Ga(NH3)3F3 [P21/c] by DFT-HSE06 → computed band gap 7.02 eV